Within HSE06 + SOC, CB electrons in SrZnAs<sub>2</sub>O<sub>7</sub> (space group P2<sub>1</sub>/c, #14) is found to have a Seebeck coefficient at 300 K (doping 1e+18 per cm³) of -386 μV/K, a Seebeck coefficient at 300 K (doping 1e+19 per cm³) of -196 μV/K and a Seebeck coefficient at 300 K (doping 1e+20 per cm³) of -61 μV/K. Hole carriers in Ga<sub>3</sub>AlN<sub>4</sub> (space group Cm, #8) was studied in PBEsol on HSE06 bands + SOC, where its highest phonon energy equals 99 meV. MgNiF<sub>6</sub> (space group R-3, #148) was studied in r²SCAN+U, where its highest phonon frequency equals 715 cm-1, its highest longitudinal phonon frequency at gamma equals 715 cm-1, its mean phonon frequency equals 348 cm-1, its Debye temperature of the mean phonon frequency equals 668 K, its widest phonon gap equals 113 cm-1 and its zero point energy equals 64.8 meV/atom. Within r2SCAN, BaZnAsF (space group P4/nmm, #129) is found to have a mean phonon frequency (Ba) of 99 cm-1, a mean phonon frequency (Zn) of 123 cm-1, a mean phonon frequency (As) of 145 cm-1 and a mean phonon frequency (F) of 230 cm-1.